Computed values

In3Ga2As5 [P4/mmm, No. 123] / DFT (PBEsol) (remark: doubtful) / mean density of states in a window of roughly ±0.2 eV centred on EF: 0.387 states/eV per atom
W3Si2 [P4/mbm, No. 127], (001) plane strained biaxially by +2%, remaining dimensions unchanged / r2SCAN meta-GGA / mean density of states in a window of roughly ±0.2 eV centred on EF: 0.489 states/eV per atom / total energy per atom referenced to zero strain: 20.72 meV per atom / mean in-plane stress (negative in compression): 10.96 GPa
Zr3O [P6322, No. 182], +1% (0001) biaxial strain / WC / mean density of states in a window of roughly ±0.2 eV centred on EF: 0.722 states/eV per atom
TaS2 [Fmm2, No. 42], lattice parameters set to TaSe2 values / rev-vdW-DF2 / mean density of states in a window of roughly ±0.2 eV centred on EF: 0.898 states/eV per atom / mean Fermi velocity ⟨vF⟩: 2.199 10⁵ m/s
Ag6Cu [C2/m], +5.4% shear strain between [100] and [010] / DFT (PBEsol) (remark: doubtful) / mean density of states in a window of roughly ±0.2 eV centred on EF: 0.249 states/eV per atom
Au5Sn [R32], -3% biaxial strain in the (11-20) plane / OFR2 / mean density of states in a window of roughly ±0.2 eV centred on EF: 0.304 states/eV per atom
NpFe2Si2 [I4/mmm, No. 139], (001) plane strained biaxially by +4.5%, remaining dimensions unchanged / DFT (PBEsol) / mean density of states in a window of roughly ±0.2 eV centred on EF: 2.187 states/eV per atom / spin polarization near EF: 72.52 % / largest local magnetic moment (spin contribution): 3.299 μB / total energy per atom referenced to zero strain: 65.37 meV per atom / mean in-plane stress (negative in compression): 15.06 GPa
Ru3Ni2Cu [P4mm, No. 99], -2.25% (001) biaxial strain / LAK / mean density of states in a window of roughly ±0.2 eV centred on EF: 1.151 states/eV per atom
HfTa4 [Fmmm] / DFT (PBEsol) / mean density of states in a window of roughly ±0.2 eV centred on EF: 1.445 states/eV per atom
YFeNi4 [F-43m] / rMS-RPBEl / mean density of states in a window of roughly ±0.2 eV centred on EF: 0.910 states/eV per atom / spin polarization near EF: -71.85 % / largest local magnetic moment (spin contribution): 3.213 μB
La2Ni4Al3Si [P-4m2, No. 115], lattice parameters set to La2Pd4Al3Si values / OFR2 (remark: doubtful) / mean density of states in a window of roughly ±0.2 eV centred on EF: 0.749 states/eV per atom
CrCoPt2 [P4/mmm, No. 123], +4.5% (001) biaxial strain / r2SCAN meta-GGA / mean density of states in a window of roughly ±0.2 eV centred on EF: 1.168 states/eV per atom / spin polarization near EF: -25.63 % / largest local magnetic moment (spin contribution): 3.187 μB
UFe2P2 [P4/nmm, No. 129], +1% (001) biaxial strain / DFT (PBEsol) / mean density of states in a window of roughly ±0.2 eV centred on EF: 1.045 states/eV per atom / spin polarization near EF: 42.23 % / largest local magnetic moment (spin contribution): 0.369 μB / total energy per atom referenced to zero strain: 2.845 meV per atom / mean in-plane stress (negative in compression): 3.394 GPa
TaSi3C4 [Amm2, No. 38], P = 6 GPa / DFT (PBEsol) / mean density of states in a window of roughly ±0.2 eV centred on EF: 0.265 states/eV per atom
MnFe [Pmma] / mBEEF / mean density of states in a window of roughly ±0.2 eV centred on EF: 1.149 states/eV per atom / mean Fermi velocity ⟨vF⟩: 3.102 10⁵ m/s
NiAuSb4 [P4/mmm, No. 123] / TM / mean density of states in a window of roughly ±0.2 eV centred on EF: 0.404 states/eV per atom